DFT results

[PBE0-D3(BJ)//ωB97X-D3(BJ)] dissociative electron attachment to gas-phase TaO(NH2)3 yielding O⁻ and Ta(NH2)3 (remark: not checked against measurements): 0 K thermochemical threshold energy = 6.97 eV
[PBE0-D3(BJ)//ωB97X-D3(BJ)] gas-phase ion-pair formation e⁻ + ZnMe(SiH3) → Zn(SiH3)⁺ + CH3⁻ + e⁻ (remark: not checked against measurements): 0 K thermochemical threshold energy = 9.88 eV